Simulation summary

ωB97X-D3(BJ) gives gaseous SnH2(OH) (name: dihydrido(hydroxo)tin) a highest Hirshfeld spin population on one terminal hydrogen atom bound to the central tin of 0.09 and an OH ligand Hirshfeld spin population of 0.10. ωB97X-D3(BJ) gives gaseous SnH3Ph⁻ (doublet, anion of: trihydrido(phenyl)tin) (remark: the ion is at best metastable) a highest Hirshfeld spin population on one terminal hydrogen atom bound to the central tin of 0.20 and a Hirshfeld spin population on the phenyl ligand of 0.06.